DFT results

We ran r²SCAN+rVV10 on ordered Sr$_4$Sb$_{0.5}$As$_{2.5}$ [I-4, #82] and found that its electrons per atom (filled shells, As 4p) is 4.8 and its band centre from the Fermi level (filled shells, As 4p) is -0.93 eV.